Simulation summary

Formula  Case  Functional  Remark  Result
clean (10-10) surface of AlN  N atom (in C2H6N; bonded to 2 C, and to Al of the surface) of reacted SiH(NMe2)3 (split into C4H13N2Si (on Al and N) and C2H6N (on Al)), surface concentration Γ = 1.08 nm⁻²  PBEsol ΔSCF on r2SCAN+rVV10 geometries  its lab check passed, but had no case like this; other products may be lower  binding energy E_b of the nitrogen 1s level with respect to the vacuum level of the surface without adsorbates (calibrated to one measured line) 402.70 eV; binding energy offset of the nitrogen 1s photoemission peak from the substrate's own peak 1.34 eV
(101) face of alpha-cristobalite SiO2 carrying 4.9 hydroxyls per square nanometre as single silanols  N atom (in C4H11NSi; bonded to 2 C and Si; accepting an H bond from O) of the adsorbed product of the step O-SiMe2(NMe2)* + H → O-SiMe2(NMeCH2)* + H2 (earlier: SiMe2(NMe2)2 binds at O-H and loses NMe2 as HNMe2), surface concentration Γ = 0.61 nm⁻²  r2SCAN ΔSCF on r2SCAN+rVV10 geometries  its lab check passed, but had no case like this; the product may have lower forms  binding energy E_b of the nitrogen 1s level with respect to the vacuum level of the surface without adsorbates (calibrated to one measured line) 404.75 eV
clean Ru(0001)  N atom (in H3N2; bonded to H and N, and to 2 Ru of the surface) of the adsorbed product of the step N2H4 → NHNH2* + H* (N2H4 dissociates at a bond to H), surface concentration Γ = 0.99 nm⁻²  RPBE ΔSCF on r2SCAN+rVV10 geometries  the product may have lower forms  N 1s core-level binding energy relative to E_F (calibrated against one experimental peak) 399.27 eV
β-Si3N4(0001) with 6.0 NH2 and 6.0 NH per nm²  N atom (in C2H11AlHfN3; bonded to 2 H, Al and Hf) of the adsorbed product of the step Hf-N-H* + AlMe3 → Hf-N-AlMe2* + CH4 (earlier: HfCl4 binds at N-H and loses Cl as HCl, then NH3 replaces the grafted group's Cl with NH2, releasing HCl (three times)), coverage 0.67 per nm²  HSE06 ΔSCF on r2SCAN+rVV10 geometries  its lab check passed, but had no case like this; the product may have lower forms  binding energy E_b of the nitrogen 1s level with respect to the vacuum level of the surface without adsorbates (calibrated to one measured line) 401.88 eV; binding energy offset of the nitrogen 1s photoemission peak from the substrate's own peak 1.44 eV
bare Rh(111)  N atom (bonded to 2 N, and to Rh of the surface) of intact adsorbed benzotriazole, coverage 1.01 per nm²  RPBE ΔSCF on r2SCAN+rVV10 geometries  its lab check passed, but had no case like this  N 1s core-level binding energy relative to E_F (calibrated against one experimental peak) 399.17 eV
bare RuAl(110)  N atom (in C6H18N3Si; bonded to 2 C and Si; N-C 1.44 to 1.45 Å, N-Si 1.74 Å) of reacted SiH(NMe2)3 (split into C6H18N3Si (on Ru) and H (on Ru)), coverage 1.00 per nm²  PBEsol ΔSCF on r2SCAN+rVV10 geometries  its lab check passed, but had no case like this; other products may be lower  N 1s core-level binding energy relative to E_F (calibrated against one experimental peak) 398.32 eV
hydroxylated (-111) surface of monoclinic HfO2 with 2.3 terminal and 2.3 bridging OH groups per nm²  N atom (in C9H24HfN3O3; bonded to 2 C and Hf) of the adsorbed product of the step O-Hf(NEtMe)3* + O3 → O-Hf(NEtMe)2(NMeCHMe-OOOH)* (earlier: Hf(NEtMe)4 binds at O-H and loses NEtMe as HNEtMe), surface concentration Γ = 0.76 nm⁻²  PBEsol ΔSCF on r2SCAN+rVV10 geometries  its lab check passed, but had no case like this; the product may have lower forms  binding energy E_b of the nitrogen 1s level with respect to the vacuum level of the surface without adsorbates (calibrated to one measured line) 402.85 eV
Si(100)-(2×1), with one Cl on each dimer atom  N atom (in C4H12N2Sn; bonded to 2 C and Sn; N-C 1.44 to 1.45 Å, N-Sn 2.02 Å) of reacted Sn(NMe2)4 (split into C4H12Cl2N2Sn (with Cl2 from the slab, with no bond to the surface) and 2 × C2H6N (on Si)), coverage 0.85 per nm²  HSE06 ΔSCF on r2SCAN+rVV10 geometries  its lab check passed, but had no case like this; other products may be lower  binding energy E_b of the nitrogen 1s level with respect to the vacuum level of the surface without adsorbates (calibrated to one measured line) 403.58 eV
TiN(111), with a full layer of O in the places of the next N  surface N atom (bonded to 6 Ti; 2.2 Å below the surface's top heavy atom; one of 12 alike)  RPBE ΔSCF on r2SCAN+rVV10 geometries  its lab check passed, but had no case like this; an idealized termination  N 1s core-level binding energy relative to E_F (calibrated against one experimental peak) 397.14 eV; binding energy offset of the nitrogen 1s photoemission peak from the substrate's own peak -0.08 eV
ZrO2(-111) (monoclinic, clean surface)  N atom (bonded to H and 2 Si, and to Zr of the surface; donating an H bond to O) of intact adsorbed SiMe3(NHSiMe3), surface concentration Γ = 0.75 nm⁻²  HSE06 ΔSCF on r2SCAN+rVV10 geometries  its lab check passed, but had no case like this; at best metastable, as a reacted form is lower  binding energy E_b of the nitrogen 1s level with respect to the vacuum level of the surface without adsorbates (calibrated to one measured line) 403.33 eV
amorphous Al2O3 with 7.2 OH groups/nm²  N atom (bonded to 2 C, and to Al of the surface) of intact adsorbed pyridine, surface concentration Γ = 0.90 nm⁻²  HSE06 ΔSCF on r2SCAN+rVV10 geometries  one small patch, and a learned potential made the glass; the surface is metastable, as it has a lower form  binding energy E_b of the nitrogen 1s level with respect to the vacuum level of the surface without adsorbates (calibrated to one measured line) 405.61 eV
amorphous InGaZnO4 with 6.9 OH groups/nm²  N atom (in C6H18N3Ti; bonded to 2 C and Ti; one of 2 alike) of the adsorbed product of the step O-H* + Ti(NMe2)4 → O-Ti(NMe2)3* + HNMe2, surface concentration Γ = 0.86 nm⁻²  r2SCAN ΔSCF on r2SCAN+rVV10 geometries  its lab check passed, but had no case like this; one small patch, and a learned potential made the glass; the surface is metastable, as it has a lower form; the product may have lower forms  binding energy E_b of the nitrogen 1s level with respect to the vacuum level of the surface without adsorbates (calibrated to one measured line) 402.10 eV
Mo(110)-(2×1) with 0.5 ML of O in threefold hollow sites  N atom (bonded to 2 C and Hf, and to 2 Mo of the surface) of intact adsorbed Hf(NMe2)4, surface concentration Γ = 0.89 nm⁻²  RPBE ΔSCF on r2SCAN+rVV10 geometries  its lab check passed, but had no case like this; partly dissociated, with a bond stretched by over 18%; at best metastable, as a reacted form is lower  N 1s core-level binding energy relative to E_F (calibrated against one experimental peak) 398.46 eV
clean Co(0001)  N atom (in C6H15NSi; bonded to 2 C and Si) of reacted SiH3(NiPr2) (split into C6H15NSi (on Co) and 2 × H (on Co)), surface concentration Γ = 1.19 nm⁻²  RPBE ΔSCF on r2SCAN+rVV10 geometries  its lab check passed, but had no case like this; other products may be lower; the hole is probably overscreened in this small cell  N 1s core-level binding energy relative to E_F (calibrated against one experimental peak) 398.31 eV